formula	symmetry	theory	remark	result	measured
rhombohedral ZnAlPS	R3m, rhombohedral	r2SCAN	-	volume 20.1 Å³/atom	-
spinel TiS2	-	r2SCAN	-	bulk modulus B0 54 GPa	TiS2 (P-3m1): bulk modulus = 45.9 GPa
orthorhombic Sc4AgAl3	Pmmm, orthorhombic	r2SCAN	-	bulk modulus B0 83 GPa	-
Ca4AuGa3	Pmm2	PBEsol	-	total magnetic moment per atom 0.00 Bohr magnetons per atom	-
Mg4PtCu	I422	r2SCAN	the crystal is unstable	reaction energy for release of solid Mg -0.21 eV per Mg atom	-
K2ZnH4	Pnma	r2SCAN	-	enthalpy of formation -0.33 eV/atom	-
TiTe4	P4/mcc	r2SCAN+rVV10	-	volume 29.3 Å³/atom	-
hexagonal Pt2Bi3	P6_3/mmc, hexagonal	r2SCAN	-	volume 25.0 Å³/atom	-